compound	symmetry	case	method	remark	result
Cu2GeO3	Cc	In on Ge's site	r2SCAN, against HSE06's band edges	-	acceptor ionisation energy (EA − EV) 0.24 eV; depth of the deepest CTL from the closest band edge 0.24 eV; photon energy ħω_max at the maximum of the defect emission band 1.18 eV; classical carrier capture barrier ΔEb 2.90 eV
Sc2Se5O13	P-1, no. 2	-	r2SCAN+rVV10	-	volume per atom 13.2 Å3/atom
SnCdCu2Te3Se	Cm, no. 8	point defect Va_Se[0], Se-rich	r2SCAN meta-GGA	-	formation energy E_f 1.99 eV
scheelite-type holmium vanadate	-	-	r2SCAN meta-GGA	-	surface oxygen vacancy formation energy 4.32 eV
RhGdTe	F-43m, no. 216	(331) face	r2SCAN meta-GGA	may be polar	surface formation energy 1.09 J m⁻²
CdLi2GeS4	Pmn21, no. 31	-	r2SCAN+rVV10	-	incompressibility 45 GPa
BaKPS4	Pnma, no. 62	-	r2SCAN meta-GGA	-	magnetic moment per atom 0.00 μB per atom
CrAlGa14O24	P1, no. 1	-	r2SCAN meta-GGA	the magnetic order is undecided	maximum local magnetic moment 2.41 μ_B; spontaneous magnetization 0.08 T; energy advantage of parallel spin alignment over the best alternative arrangement 0.0 meV per magnetic atom